{"compound": "ScPSe2S2", "space_group": "P-1, #2", "method": "r2SCAN+rVV10", "hull distance [meV atom⁻¹]": 5, "cohesive energy (E_coh) [eV per atom]": 4.20, "density [g/cm³]": 3.44}